Formula, Space group, Case, Theory, Nearest-neighbor distance averaged over all atoms [Å], Smallest first-neighbour distance of germanium [Å], Maximum first-shell bond length around germanium [Å]
Ta₃Ge₄Si₂, C2, +1.5% shear deformation between [010] and [001], r²SCAN, 2.604, 2.607, 3.385